Task: estimate the r2SCAN+U shifted to the HSE06 gap result for CaNiVO(PO4)2 (Pnma).
Answer: direct-transition absorption onset at α = 1 × 10⁴ cm⁻¹ 3.57 eV, calculated offset of the absorption onset above the band gap 0.08 eV, direct-transition absorption onset at α = 10 × 10⁴ cm⁻¹ 4.76 eV, direct-transition absorption coefficient α(589 nm) 0.00 per μm and η_max of an ideal 0.5 μm thick solar cell (direct transitions only) 0.4 %